Simulation summary

When an I atom occupying a Se lattice site (ISe) in rhombohedral bismuth(III) selenide (on the 6c site with 3 Bi neighbours at a mean 2.85 Å) is calculated with r2SCAN+rVV10, the Bader charge of the I atom (defect charge +1) is -0.36 e.